Simulation summary

Compound; Symmetry; System; Method; Remark; Result
marcasite CrSb2(010) surface; -; terminated by a half layer of Cr, with Sb beneath; r²SCAN; -; Cr surface-atom displacement along the outward normal, referenced to the slab center -1.57 angstrom
Mo0.5W0.5O3; P21/c; random alloy; r²SCAN; -; "E_mix 3.8 meV/atom; enthalpic interaction parameter 0.062 eV per shared site; ρ_calc 5.83 g cm⁻³; excess volume relative to Vegard's law -0.3 %"
F1 Na1 Nb6 O15(010) surface; Amm2; Nb2O3-terminated, with O beneath; r²SCAN; -; surface formation energy 0.89 J/m^2
BaCu2Si; R-3m; (10-14) surface, ending in Cu over BaSi; r²SCAN; -; surface formation energy 0.87 J/m^2
Nb3 S8 Ta1; R-3m; -; r2SCAN+rVV10; -; atomic volume 20.0 A^3/atom
As4 Be1 Sn2 Zn1; I-4; Va_Sn, site 2b at 0 0 0.5, in the growth that favours it most; r2SCAN with HSE06 band edges; further charges may be stable; defect formation energy E^f for a mid-gap Fermi level 1.81 eV
novgorodovaite (Ca2(C2O4)Cl2·2H2O); -; S_O, site 8j at 0.11 0.32 0.99; r2SCAN with HSE06 band edges; further charges may be stable; "unpaired electron count at charge +2 0.00; unpaired electron count at charge +1 1; unpaired electron count at charge 0 0.00"
Mg3 Se4 Zn1(211) surface; P-43m; terminated by a half layer of Mg2Se2, with MgZnSe2 beneath; r2SCAN+rVV10; -; "mean E_surf 0.79 J/m^2; filled surface-state level above E_v 0.45 eV; directionally averaged mean tensile surface stress f 0.3 N/m"
quadruple perovskite CaPd3V4O12; -; -; r²SCAN; -; magnetic moment 0.20 Bohr magnetons per atom
Zr8C2N3; C2/m; (001) surface, ending in half a plane of N over Zr; r²SCAN; -; surface formation energy 2.21 J/m^2
As2 C3 Zr5(0001) surface; R-3m; As-terminated, with Zr and C beneath; r²SCAN; -; vacuum work function 4.98 eV
O6 Sc1 Y3(110) surface; Cmc21; O-terminated, with YO beneath, from the bulk band edges; r²SCAN; -; conduction band minimum below the vacuum level 1.13 eV
Sr2Sb2O2S3; C2/m; (010) surface, ending in Sr2Sb2O2S3 over Sr2Sb2O2S3, from the bulk band edges; HSE; -; conduction band minimum below the vacuum level 2.54 eV
P2 S6 Zn1; C2/c; Li_Zn, in the growth that favours it most; r2SCAN with HSE06 band edges; further charges may be stable; "formation energy (charge 0, Fermi level at VBM) 0.82 eV; formation energy (charge -1, Fermi level at VBM) 1.48 eV"
Ag2 F8 Ni1 Rh1; P2/m; -; r²SCAN; -; "J_s 0.070 T; DOS spin polarization at E_F 99 %"
AgAlP2S6; Fdd2; P vacancy; r2SCAN with HSE06 band edges; -; "acceptor ionization energy (0/-1) 1.68 eV; charge-state transition level (0/-1) under the CBM 1.48 eV"
Al20 La1 Ti2(110) surface; Fd-3m; terminated by 1.5 Al (out of 5 Al), with a half layer of TiAl, 2 Al, 3.5 Al (out of 5 Al) and LaTiAl5 beneath; r²SCAN; -; surface formation energy 1.36 J/m^2
VS2; Fmm2; -; HSE; -; theoretical monolayer band gap 0.91 eV
Ba1 Mg1 O7 Te2; Ama2; Cl_O, site 8c at 0.01 0.34 0.81, in the growth that favours it most; r2SCAN with HSE06 band edges; -; defect formation energy E^f for a mid-gap Fermi level 1.81 eV
SrCaSn(PO4)2; P21/m; (001) surface, ending in Sn over O; r²SCAN; -; surface formation energy 0.08 J/m^2
Al2CS; I-42d; S on Al's site; DD-RSH-CAM; -; "charge-state transition level (+3/+2) referenced to the VBM 0.17 eV; charge-state transition level (+3/+2) under the CBM 2.74 eV; charge-state transition level (+2/+1) referenced to the VBM 0.43 eV; charge-state transition level (+2/+1) under the CBM 2.48 eV; charge-state transition level (+1/0) referenced to the VBM 1.20 eV; donor ionization energy (+1/0) 1.71 eV"
N3 Sr2 V1; C2/c; Ni_V; HSE; -; "charge-state transition level (+2/+1) referenced to the VBM 0.72 eV; charge-state transition level (+2/+1) under the CBM 1.81 eV; charge-state transition level (+1/-2) referenced to the VBM 1.47 eV; charge-state transition level (+1/-2) under the CBM 1.06 eV; charge-state transition level (-2/-3) referenced to the VBM 2.34 eV; charge-state transition level (-2/-3) under the CBM 0.19 eV"
O3 Sr1 Ti1; -; Va_O migration, tetragonal, doubly positive; r²SCAN; not checked against measurements; energy barrier of the shortest elementary jump (2.77 Å) 0.53 eV
Fe2 Ga1 Rh4 Zn1(001) surface; P4/mmm; terminated by a half layer of FeZn, with 2 Rh beneath; r²SCAN; -; "Fe surface-atom displacement along the outward normal, referenced to the slab center -0.21 angstrom; Zn surface-atom displacement along the outward normal, referenced to the slab center -0.13 angstrom"